DFT results

formula; space group; method; remark; electron effective mass [mₑ]
Tl2MoO2S2; C2/c; HSE12s; doubtful; 1.53
Cs3KH4O4; P1; TASK; -; 0.72
KRb2Cu3AsP; R3m; DFT (r2SCAN); -; 0.48
CaCd3O4; Pmmm; AM05; doubtful: the gap is so narrow that the bands may be inverted; 0.15
Al4NP2As; Pmm2; HLE17; -; 0.27
MgSc2SiO6; R-3; r2SCAN+D3(BJ); -; 1.89
Pb2AlTaO6; Fm-3m; WC; -; 0.26
Cs4RbCuO2S; P4/mmm; DFT (PBEsol); -; 0.51
LiTiPtAl; F-43m; DFT (PBEsol); -; 0.71
MgCu2Se2; R-3m; TASK; -; 0.15
FeGa2; Fddd; DFT (r2SCAN); -; 4.70
Al2SnSe; I-42d; DFT (LDA); -; 0.07
CdPb3Se2STe; Cm; DFT (LDA); -; 0.21
CaSn2Se3; Immm; DFT (PBEsol); -; 0.16
GaAl4As4Bi; I-4m2; mBEEF; -; 0.11
Li2BaSrAs2; P-3m1; WC; -; 0.43
Na2BaSrSb2; P-4m2; DFT (PBEsol); -; 0.19
PbSbO2I; P21/m; DFT (PBEsol); doubtful; 0.63
Ca6Te2S3Se; C2; DFT (PBEsol); doubtful; 0.38
ordered Mg0.875Hg0.125O; Pmmm; revTPSS; -; 0.33
Ga3AlP2N2; Pm; mBJ; -; 0.26
Li2TaNbO6; P1; DFT (PBEsol); doubtful; 3.20
Sn2ZnO3; P21/m; hybrid DFT (HSE06); -; 0.42
BaBi2S4; R-3m; r2SCAN+rVV10; -; 0.33
GeTiN2O; I4mm; DFT (PBEsol); -; 0.25
Mg2InSbO6; R3; DFT (r2SCAN); -; 0.33
AgGaSnO4; I-4; vdW-DF3-opt1; -; 0.26
BaPtH2; R-3m; WC; -; 0.35
Ta2Nb2Co4Si3Ge; I-42m; DFT (r2SCAN); -; 0.26
CsAg2F3; Immm; DFT (PBEsol); -; 0.43
HfRuBr6; P-31m; vdW-DF; doubtful; 2.20
ordered PbS0.8Se0.2; I4/mmm; HISS; -; 0.17